Simulation summary

compound & system & functional & r(O–H) for the bond being broken [angstrom] & Mayer bond index of the breaking O···H bond & distance between the Nb and O atoms of the bond being made [angstrom] & Nb–O Mayer bond order (forming bond) & distance between the Nb and H atoms of the bond being made [angstrom] & Nb–H Mayer bond order (forming bond) \\
\hline
transition state of the gas-phase oxidative addition NbHCp2 + H2O → NbH2Cp2(OH) & along the singlet reaction coordinate & ωB97X-D3(BJ) & 1.35 & 0.28 & 2.25 & 0.56 & 1.76 & 0.56 \\